First-principles data

crystal  space group  system  method  remark  result
Nb  Im-3m  interstitial boron atom at the 1/2⟨111⟩ edge dislocation, slip vector 1/2⟨111⟩ on (110), line sense along ⟨112⟩, one defect per 8.0 Å of dislocation length  r2SCAN on PBEsol geometries  this method missed its lab check in other metals  binding energy to the dislocation (positive if they attract) 0.86 eV
GaAs  F-43m  Ga-site Fe at a perfect 60° dislocation with Ga core, Burgers vector 1/2⟨110⟩, line along ⟨110⟩, glide plane (111), core structure: glide set, with a 5/7 ring and a single period, one defect per 16.0 Å of line  r²SCAN  this method missed its lab check in Si; includes the potential of a charged line, which depends on the cell  binding energy to the dislocation (positive if they attract, charge -1) 0.45 eV
AlAs  F-43m  Mn-on-Al substitution at the As-core perfect 60° dislocation, Burgers vector 1/2⟨110⟩, line along ⟨110⟩, glide plane (111), core structure: glide set, with a 5/7 ring and a single period, one defect per 16.1 Å of line  HSE06 on r2SCAN geometries  the same calculation in r2SCAN missed its lab check in Si  binding energy to the dislocation (positive if they attract, charge 0) 0.95 eV
SiC  P6<sub>3</sub>mc  Cr_Si at a 90° Si-core Shockley partial on the (0001) basal plane, 4H polytype, Burgers vector 1/3⟨1-100⟩, line along ⟨11-20⟩, glide plane (0001), core structure: glide set, with the double-period reconstruction, one defect per 12.3 Å of line  r²SCAN  this method missed its lab check in Si  binding energy to the dislocation (positive if they attract, Fermi level 0.48 eV above the valence band) 1.13 eV; binding energy to the dislocation (positive if they attract, Fermi level 2.4 eV above the valence band) 1.25 eV
InP  F-43m  Cu_In at the In core of the Lomer edge dislocation, Burgers vector 1/2⟨110⟩, line along ⟨110⟩, glide plane (001), core structure: 5/7 ring, one defect per 16.7 Å of line  r²SCAN  this method missed its lab check in Si; may be much too strong, as the cell's other dislocations add to the shear; the crystal between the cell's cores is strongly sheared  binding energy to the dislocation (positive if they attract, charge 0) 1.12 eV
Ge  Fd-3m  undissociated screw dislocation with interstitial He at its core,, Burgers vector 1/2⟨110⟩, line along ⟨110⟩, core structure: glide set, reconstructed with a double period, one defect per 16.1 Å of line  r²SCAN  this method missed its lab check in Si; the clean core has a lower form, which was corrected for  binding energy to the dislocation (positive if they attract, Fermi level 0.05 eV above the valence band) 0.52 eV; binding energy to the dislocation (positive if they attract, Fermi level 0.15 eV above the valence band) 0.52 eV
GaP  F-43m  Ni on Ga's site at the P core of the 30° Shockley partial, Burgers vector 1/6⟨112⟩, line along ⟨110⟩, glide plane (111), core structure: glide set, with its core atoms paired along the line, one defect per 15.4 Å of line  HSE06 on r2SCAN geometries  the same calculation in r2SCAN missed its lab check in Si; includes the potential of a charged line, which depends on the cell  binding energy to the dislocation (positive if they attract, charge -2) 1.05 eV
BAs  F-43m  Ge on B's site at the B core of the 90° Shockley partial, Burgers vector 1/6⟨112⟩, line along ⟨110⟩, glide plane (111), core structure: glide set, with the double-period reconstruction, one defect per 13.5 Å of line  dielectric-dependent r2SCAN hybrid on r2SCAN geometries  the same calculation in r2SCAN missed its lab check in Si; includes the potential of a charged line, which depends on the cell  binding energy to the dislocation (positive if they attract, charge +1) 1.60 eV
GaSb  F-43m  Si on Sb's site at the Sb core of the 90° Shockley partial, Burgers vector 1/6⟨112⟩, line along ⟨110⟩, glide plane (111), core structure: glide set, with the double-period reconstruction, one defect per 17.3 Å of line  r²SCAN  this method missed its lab check in Si; includes the potential of a charged line, which depends on the cell  binding energy to the dislocation (positive if they attract, charge -1) 0.37 eV
Si  Fd-3m  interstitial Mo at the Frank partial of vacancy type, Burgers vector 1/3⟨111⟩, line along ⟨110⟩, fault plane (111), core structure: 5/7 ring, with every atom fourfold, one defect per 15.4 Å of line  HSE06 on r2SCAN geometries  the same calculation in r2SCAN missed its lab check  binding energy to the dislocation (positive if they attract, Fermi level 0.17 eV above the valence band) 1.24 eV; binding energy to the dislocation (positive if they attract, Fermi level 0.92 eV above the valence band) 1.14 eV
GaN  P63mc  Be on Ga's site at the threading screw (c-type) dislocation, Burgers vector [0001], line along [0001], lowest core structure found, one defect per 10.4 Å of line  r²SCAN  this method missed its lab check in Si; the core shifts or is rebuilt, so it depends on the defects' spacing  binding energy to the dislocation (positive if they attract, Fermi level at mid-gap, charge +1 at the core and -1 in the bulk) 1.54 eV; binding energy to the dislocation (positive if they attract, charge -1) 1.16 eV